Relaxed structures from a DFT study of N on S's site at the perfect screw dislocation in ZnS (F-43m)

They can include metastable forms and reference structures, such as a clean host or a free molecule. Learned potentials proposed many of the starting structures, and made any amorphous part.

The defect in the dipole's cell (NS287Zn288, net moment 1 μB), relaxed in r2SCAN:
576
Lattice="20.1315 -18.6379 1.9058 19.5898 18.6379 -1.9058 0 0 15.2456" pbc="T T T"
Zn 13.958 9.619 -0.763
S 13.969 11.965 -0.792
Zn 27.177 9.747 -0.72
Zn 24.97 6.636 -0.588
S 18.36 8.905 -0.568
S 24.973 8.97 -0.581
S 22.773 5.845 -0.506
Zn 18.36 6.572 -0.529
Zn 20.557 9.703 -0.517
Zn 16.154 12.798 -0.498
S 20.549 12.034 -0.43
Zn 22.743 12.834 -0.442
S 16.027 15.108 -0.24
S 22.697 15.163 -0.227
Zn 18.229 15.898 -0.173
S 1.894 -0.384 0.143
S 35.082 -0.495 0.196
Zn 37.234 0.348 0.182
Zn 4.07 0.427 0.203
Zn 25.164 -2.683 0.28
S 29.617 -3.345 0.423
Zn 11.921 -2.745 0.398
Zn 31.676 -2.124 0.423
S 8.477 -0.346 0.4
S 4.036 2.751 0.437
Zn 6.223 3.54 0.611
Zn 29.66 -5.684 0.657
Zn 32.655 3.386 0.716
S 6.224 5.869 0.658
S 32.7 5.738 0.818
Zn 8.429 6.615 0.874
Zn 10.598 9.724 0.908
Zn 9.791 -5.763 1.131
S 30.54 2.47 1.094
S 10.659 2.686 1.06
S 12.85 5.792 1.106
Zn 28.279 6.634 1.097
Zn 10.641 0.356 1.157
S 15.051 8.896 1.183
S 28.279 8.965 1.162
S 7.587 -6.553 1.312
Zn 12.867 3.451 1.265
S 26.075 5.866 1.307
Zn 15.054 6.556 1.264
Zn 17.257 9.67 1.33
Zn 23.866 9.736 1.338
S 9.807 -3.429 1.358
S 17.287 2.68 1.449
Zn 26.077 3.536 1.42
S 19.471 5.811 1.386
Zn 21.667 6.607 1.399
S 21.668 8.94 1.383
S 17.251 12.002 1.394
S 23.861 12.07 1.443
S 23.886 2.743 1.529
Zn 19.48 3.478 1.515
Zn 19.446 12.804 1.485
Zn 5.292 -2.662 1.625
S 15.132 -0.458 1.571
Zn 17.318 0.348 1.666
S 19.386 15.127 1.693
Zn 21.573 15.935 1.703
S 21.734 -0.391 1.772
S 28.401 -0.377 1.802
Zn 23.912 0.418 1.768
S 19.657 -3.518 2.06
Zn 15.255 -2.766 2.074
Zn 21.842 -2.713 2.083
N 32.269 -1.146 2.051
S 5.179 -0.355 2.09
S 38.318 -0.418 2.083
Zn 33.822 0.157 2.13
Zn 0.778 0.388 2.069
S 26.292 -3.465 2.224
Zn 19.744 -15.16 2.319
S 17.509 -6.648 2.346
S 24.128 -6.577 2.35
Zn 19.698 -5.846 2.285
S 13.083 -3.559 2.31
Zn 28.485 -2.67 2.334
Zn 7.347 0.454 2.308
S 17.556 -15.967 2.373
S 19.738 -12.829 2.429
Zn 21.932 -12.032 2.438
S 21.935 -9.7 2.42
Zn 17.511 -8.98 2.447
Zn 30.671 0.039 2.4
Zn 35.979 3.399 2.395
Zn 15.309 -12.112 2.543
Zn 24.131 -8.908 2.483
Zn 26.326 -5.792 2.453
S 33.795 2.55 2.539
S 7.34 2.773 2.528
S 15.316 -9.774 2.585
Zn 13.103 -5.876 2.554
S 28.545 -9.682 2.661
S 30.707 -6.538 2.671
Zn 31.595 6.575 2.74
S 9.543 5.827 2.809
S 11.732 8.943 2.842
Zn 10.899 -8.921 2.879
Zn 9.542 3.488 2.92
Zn 29.409 3.494 2.894
S 10.899 -6.583 2.99
Zn 32.927 -6.279 2.993
S 29.384 5.837 2.963
Zn 11.745 6.595 2.98
S 13.924 12.055 3.041
S 32.673 -2.559 3.061
Zn 13.943 9.681 3.068
Zn 27.178 9.753 3.093
Zn 6.471 -5.782 3.247
S 11.812 -0.517 3.212
S 13.972 2.656 3.203
S 16.165 5.782 3.184
Zn 24.971 6.64 3.219
S 18.364 8.907 3.24
S 24.975 8.973 3.231
S 27.195 2.755 3.305
Zn 16.17 3.446 3.33
S 22.775 5.846 3.307
Zn 18.364 6.573 3.282
Zn 20.562 9.702 3.292
Zn 16.152 12.834 3.266
Zn 8.594 -2.618 3.414
Zn 13.987 0.312 3.426
S 20.59 2.713 3.437
Zn 22.78 3.514 3.426
S 20.553 12.034 3.38
Zn 22.747 12.833 3.368
S 6.424 -3.445 3.481
Zn 35.011 -2.561 3.534
S 16.049 15.149 3.454
S 18.439 -0.422 3.604
Zn 27.158 0.43 3.596
S 22.701 15.162 3.577
Zn 18.255 15.919 3.599
S 24.994 -0.375 3.697
Zn 20.624 0.385 3.654
Zn 18.546 -2.741 3.944
S 1.897 -0.385 3.949
S 16.366 -3.547 3.998
S 22.959 -3.488 4.016
Zn 4.072 0.428 4.011
Zn 37.219 0.414 4.01
Zn 25.15 -2.688 4.083
S 35.022 -0.296 4.087
S 20.868 -15.922 4.207
S 20.811 -6.612 4.202
Zn 16.403 -5.872 4.247
Zn 23.004 -5.815 4.234
Zn 11.922 -2.743 4.209
S 8.479 -0.346 4.209
S 4.036 2.751 4.248
Zn 23.055 -15.12 4.252
S 23.05 -12.789 4.344
Zn 18.611 -12.081 4.34
S 18.623 -9.744 4.349
Zn 20.816 -8.944 4.318
S 29.645 -3.393 4.348
S 16.417 -12.889 4.428
S 25.248 -9.668 4.405
S 14.213 -6.655 4.448
S 27.453 -6.552 4.392
Zn 6.223 3.538 4.423
Zn 25.245 -12.001 4.457
Zn 14.212 -8.985 4.502
Zn 27.448 -8.888 4.549
Zn 32.726 3.453 4.479
S 6.225 5.867 4.47
Zn 29.64 -5.716 4.585
S 32.714 5.8 4.617
Zn 8.431 6.613 4.687
Zn 10.623 9.721 4.732
S 12.004 -9.722 4.752
Zn 9.794 -5.761 4.941
Zn 30.271 0.62 4.853
S 10.66 2.686 4.87
S 30.47 2.899 4.865
S 12.85 5.793 4.912
Zn 28.284 6.629 4.896
Zn 10.643 0.357 4.966
S 15.053 8.901 4.974
S 28.282 8.966 4.972
S 7.588 -6.548 5.124
Zn 12.868 3.451 5.074
S 26.079 5.872 5.115
Zn 15.054 6.561 5.064
Zn 17.253 9.691 5.129
S 9.809 -3.427 5.168
Zn 31.72 -2.409 5.188
Zn 26.082 3.542 5.203
S 19.473 5.812 5.198
Zn 21.669 6.609 5.212
S 21.669 8.942 5.196
Zn 23.867 9.738 5.151
S 17.235 12.024 5.175
S 17.287 2.681 5.259
S 23.889 2.747 5.339
Zn 19.48 3.479 5.328
S 23.861 12.071 5.256
Zn 19.436 12.809 5.286
Zn 5.296 -2.664 5.433
S 15.131 -0.457 5.382
S 28.232 -0.324 5.544
Zn 17.317 0.35 5.478
S 19.39 15.135 5.479
Zn 21.578 15.936 5.505
S 21.729 -0.389 5.587
Zn 23.908 0.422 5.583
S 19.657 -3.515 5.871
Zn 15.255 -2.764 5.884
Zn 21.842 -2.71 5.893
S 5.18 -0.357 5.899
S 38.331 -0.406 5.872
Zn 0.79 0.397 5.875
S 26.264 -3.455 6.039
Zn 33.849 0.392 6.047
Zn 19.764 -15.137 6.125
Zn 19.702 -5.841 6.095
S 13.083 -3.557 6.121
Zn 28.44 -2.62 6.14
Zn 7.348 0.45 6.117
S 17.573 -15.911 6.182
S 19.747 -12.81 6.238
Zn 21.941 -12.023 6.247
S 21.937 -9.693 6.231
S 17.513 -6.638 6.157
S 24.124 -6.574 6.162
Zn 15.326 -12.081 6.348
Zn 17.521 -8.968 6.257
Zn 24.133 -8.904 6.295
Zn 26.321 -5.784 6.267
S 31.657 -0.365 6.346
S 7.339 2.768 6.339
S 15.325 -9.749 6.394
Zn 13.104 -5.874 6.365
S 33.838 2.712 6.363
S 28.557 -9.689 6.475
S 30.75 -6.581 6.495
S 9.54 5.816 6.621
Zn 31.609 6.594 6.557
Zn 10.9 -8.916 6.688
Zn 9.541 3.48 6.732
S 11.735 8.914 6.659
S 10.9 -6.579 6.802
Zn 29.348 3.594 6.808
S 29.381 5.907 6.81
Zn 11.744 6.578 6.794
S 13.948 11.988 6.833
Zn 32.928 -5.814 6.863
S 32.946 -3.501 6.933
Zn 13.941 9.663 6.866
Zn 27.182 9.751 6.906
S 11.813 -0.518 7.024
S 13.973 2.655 7.013
S 16.163 5.783 6.987
Zn 24.976 6.642 7.031
S 18.357 8.914 7.041
S 24.976 8.975 7.045
Zn 6.472 -5.781 7.061
S 27.17 2.798 7.128
Zn 16.171 3.447 7.14
S 22.778 5.849 7.12
Zn 18.36 6.579 7.089
Zn 20.556 9.706 7.101
Zn 16.138 12.784 7.094
Zn 8.596 -2.62 7.225
Zn 13.988 0.312 7.239
Zn 22.784 3.518 7.237
S 20.545 12.039 7.184
Zn 22.742 12.834 7.178
S 6.425 -3.444 7.293
Zn 35.122 -2.731 7.324
S 20.593 2.717 7.25
S 16.125 15.101 7.294
S 18.439 -0.419 7.418
Zn 27.15 0.48 7.422
S 22.7 15.163 7.385
Zn 18.301 15.907 7.416
S 24.995 -0.358 7.519
Zn 20.622 0.388 7.47
S 16.366 -3.543 7.81
S 22.955 -3.48 7.83
Zn 18.545 -2.738 7.754
S 1.901 -0.384 7.755
S 35.05 -0.442 7.839
Zn 4.076 0.427 7.821
Zn 37.22 0.367 7.806
Zn 25.142 -2.672 7.902
S 20.871 -15.916 8.017
S 20.814 -6.603 8.014
Zn 23.005 -5.807 8.046
Zn 11.923 -2.743 8.021
S 8.478 -0.348 8.021
Zn 16.451 -15.167 8.117
Zn 23.058 -15.118 8.064
Zn 20.826 -8.933 8.131
Zn 16.406 -5.867 8.059
S 29.659 -3.424 8.113
S 4.036 2.75 8.06
S 16.439 -12.836 8.242
S 23.051 -12.788 8.155
Zn 18.635 -12.055 8.154
S 18.632 -9.724 8.162
S 25.247 -9.67 8.216
S 27.445 -6.56 8.2
Zn 6.223 3.536 8.234
Zn 25.246 -12.002 8.268
Zn 14.219 -8.975 8.314
S 14.216 -6.648 8.26
Zn 32.725 3.47 8.316
S 6.223 5.864 8.282
Zn 27.449 -8.895 8.355
Zn 29.641 -5.75 8.358
S 32.709 5.804 8.441
Zn 30.495 0.428 8.534
Zn 8.429 6.607 8.497
Zn 10.622 9.709 8.536
S 12.01 -9.707 8.566
S 30.504 2.738 8.62
S 10.658 2.681 8.683
S 12.849 5.781 8.727
Zn 28.278 6.654 8.747
Zn 9.794 -5.761 8.754
Zn 10.642 0.353 8.779
S 15.054 8.878 8.784
S 28.282 8.982 8.8
S 7.589 -6.549 8.938
Zn 31.854 -2.687 8.852
Zn 12.867 3.443 8.886
S 26.075 5.887 8.939
Zn 15.054 6.548 8.875
Zn 17.25 9.672 8.944
S 9.808 -3.427 8.982
Zn 26.065 3.562 9.034
S 19.471 5.816 9.007
Zn 21.669 6.611 9.024
S 21.665 8.945 9.006
Zn 23.865 9.737 8.964
S 17.246 12.001 9
S 17.29 2.682 9.07
Zn 19.483 3.483 9.141
S 23.855 12.072 9.069
Zn 19.437 12.802 9.101
Zn 5.296 -2.665 9.244
S 15.134 -0.455 9.196
S 23.884 2.752 9.158
S 28.343 -0.323 9.281
Zn 17.321 0.351 9.294
S 19.409 15.127 9.306
Zn 21.59 15.936 9.322
S 21.729 -0.386 9.404
Zn 23.904 0.427 9.404
S 19.652 -3.513 9.684
Zn 15.257 -2.762 9.698
Zn 21.835 -2.708 9.705
S 5.181 -0.358 9.711
S 38.345 -0.417 9.677
Zn 0.798 0.396 9.683
S 26.289 -3.446 9.836
Zn 33.889 0.274 9.787
Zn 19.757 -15.151 9.939
Zn 19.701 -5.839 9.908
S 13.085 -3.555 9.934
Zn 28.481 -2.622 9.904
Zn 7.349 0.449 9.93
S 17.568 -15.947 9.992
S 21.938 -9.694 10.043
S 17.512 -6.636 9.97
S 24.125 -6.57 9.972
S 31.81 -0.657 9.971
S 19.746 -12.82 10.051
Zn 21.939 -12.026 10.059
Zn 17.521 -8.966 10.071
Zn 24.134 -8.902 10.105
Zn 26.323 -5.779 10.071
Zn 15.327 -12.078 10.168
S 15.324 -9.746 10.209
Zn 13.106 -5.871 10.179
S 33.833 2.625 10.159
S 7.337 2.766 10.152
S 28.554 -9.697 10.285
S 30.759 -6.599 10.293
S 9.537 5.813 10.434
Zn 31.605 6.584 10.381
Zn 10.904 -8.913 10.506
Zn 9.539 3.477 10.544
S 11.733 8.905 10.473
S 10.902 -6.577 10.616
Zn 29.38 3.494 10.574
S 29.396 5.829 10.609
Zn 11.742 6.571 10.605
Zn 32.984 -5.932 10.66
S 33.028 -3.637 10.73
Zn 13.949 9.625 10.681
Zn 27.179 9.749 10.734
S 13.965 11.941 10.675
S 11.81 -0.519 10.836
S 13.971 2.653 10.827
S 16.163 5.776 10.802
Zn 6.469 -5.785 10.875
S 27.187 2.775 10.93
S 22.776 5.848 10.936
Zn 18.358 6.577 10.902
Zn 24.972 6.642 10.858
S 18.356 8.911 10.861
S 24.973 8.974 10.861
Zn 20.554 9.707 10.914
Zn 16.145 12.76 10.913
Zn 8.59 -2.622 11.04
Zn 16.17 3.442 10.951
S 20.541 12.039 11.005
Zn 22.737 12.836 10.993
S 6.419 -3.447 11.108
Zn 35.157 -2.782 11.144
Zn 13.985 0.31 11.051
S 20.596 2.717 11.066
Zn 22.788 3.517 11.062
S 16.143 15.074 11.128
S 18.448 -0.416 11.234
Zn 27.201 0.461 11.157
S 22.691 15.164 11.212
Zn 18.308 15.899 11.237
S 25.034 -0.361 11.315
Zn 20.635 0.388 11.294
S 16.368 -3.543 11.624
S 22.954 -3.481 11.635
Zn 18.548 -2.737 11.571
S 35.078 -0.478 11.634
S 1.905 -0.383 11.568
Zn 4.078 0.429 11.633
Zn 37.238 0.351 11.614
Zn 25.14 -2.68 11.689
S 20.871 -15.918 11.831
S 20.813 -6.607 11.826
Zn 11.921 -2.745 11.833
S 8.476 -0.349 11.835
Zn 16.433 -15.202 11.925
Zn 23.057 -15.118 11.876
Zn 20.822 -8.938 11.942
Zn 16.405 -5.868 11.873
Zn 23.005 -5.809 11.856
S 29.646 -3.427 11.904
S 4.035 2.752 11.872
S 23.049 -12.789 11.968
Zn 18.627 -12.068 11.965
S 18.629 -9.735 11.973
S 25.245 -9.671 12.027
S 27.441 -6.563 12.005
Zn 6.223 3.537 12.046
S 16.432 -12.864 12.053
Zn 25.244 -12.003 12.078
Zn 14.215 -8.98 12.13
S 14.215 -6.652 12.074
Zn 29.638 -5.757 12.131
Zn 32.76 3.425 12.119
S 6.222 5.865 12.093
Zn 27.447 -8.898 12.16
S 32.711 5.768 12.25
Zn 8.427 6.609 12.308
Zn 10.617 9.707 12.341
S 12.006 -9.719 12.382
Zn 31.87 -2.783 12.522
S 10.657 2.681 12.496
S 30.507 2.766 12.483
S 12.848 5.784 12.543
Zn 9.793 -5.763 12.568
Zn 10.64 0.352 12.592
Zn 28.298 6.594 12.556
S 15.064 8.864 12.605
S 28.286 8.938 12.607
Zn 12.865 3.444 12.7
Zn 15.058 6.533 12.693
S 7.587 -6.551 12.754
S 9.807 -3.429 12.794
S 19.467 5.814 12.82
S 26.085 5.859 12.75
Zn 21.663 6.611 12.835
S 21.663 8.944 12.818
Zn 17.256 9.673 12.766
Zn 23.86 9.739 12.776
S 17.24 12.004 12.838
Zn 30.274 0.57 12.88
S 17.284 2.682 12.884
Zn 26.101 3.53 12.865
S 23.856 12.072 12.879
Zn 19.433 12.805 12.922
S 15.13 -0.458 13.007
S 23.907 2.741 12.973
Zn 19.477 3.481 12.951
Zn 5.288 -2.664 13.061
S 28.235 -0.363 13.142
Zn 17.315 0.35 13.104
Zn 21.565 15.934 13.148
S 21.769 -0.383 13.219
Zn 23.964 0.415 13.227
S 19.376 15.128 13.152
S 19.664 -3.512 13.496
Zn 15.254 -2.765 13.51
Zn 21.85 -2.707 13.521
S 5.177 -0.357 13.526
S 38.351 -0.424 13.494
Zn 0.8 0.395 13.496
S 26.251 -3.463 13.635
Zn 33.975 0.292 13.578
Zn 19.703 -5.84 13.72
S 13.082 -3.56 13.746
Zn 28.437 -2.679 13.709
S 31.877 -0.728 13.687
Zn 7.345 0.451 13.743
S 17.562 -15.962 13.804
Zn 19.75 -15.158 13.752
S 17.513 -6.641 13.781
S 24.121 -6.578 13.784
S 19.741 -12.827 13.863
Zn 21.934 -12.031 13.872
S 21.934 -9.699 13.855
Zn 17.518 -8.972 13.882
Zn 24.129 -8.908 13.916
Zn 26.317 -5.791 13.88
Zn 15.322 -12.093 13.977
S 15.322 -9.76 14.02
Zn 13.102 -5.877 13.991
S 33.828 2.609 13.987
S 7.339 2.77 13.963
S 28.55 -9.694 14.095
S 30.741 -6.597 14.087
S 9.539 5.821 14.245
Zn 31.606 6.561 14.194
Zn 10.898 -8.925 14.32
S 11.73 8.928 14.289
S 10.898 -6.588 14.428
Zn 32.945 -5.919 14.436
Zn 9.54 3.483 14.355
S 29.403 5.799 14.444
Zn 11.742 6.584 14.418
S 33.009 -3.64 14.509
Zn 29.438 3.457 14.539
S 11.81 -0.519 14.648
S 13.971 2.654 14.64
S 16.162 5.78 14.625
Zn 6.468 -5.78 14.685
Zn 8.592 -2.619 14.85
S 27.212 2.755 14.772
Zn 16.169 3.444 14.767
S 6.421 -3.443 14.919
Zn 35.13 -2.795 14.943
Zn 13.985 0.311 14.862
S 20.592 2.714 14.87
Zn 22.784 3.514 14.86
S 18.444 -0.421 15.038
Zn 20.629 0.385 15.086
Zn 27.272 0.445 15.111
S 25.078 -0.362 15.166
S 16.367 -3.548 15.433
Zn 18.547 -2.741 15.379
S 22.97 -3.48 15.454
S 20.868 -15.919 15.644
S 20.814 -6.608 15.638
Zn 16.428 -15.212 15.74
Zn 23.055 -15.117 15.688
Zn 16.402 -5.874 15.683
Zn 23.007 -5.809 15.67
S 23.05 -12.787 15.78
Zn 18.621 -12.074 15.776
S 18.626 -9.739 15.785
S 25.251 -9.663 15.838
Zn 20.82 -8.94 15.754
S 27.465 -6.536 15.817
S 16.427 -12.874 15.864
Zn 25.246 -11.997 15.89
Zn 14.212 -8.99 15.941
S 14.212 -6.66 15.884
Zn 27.452 -8.876 15.966
S 12.005 -9.736 16.192
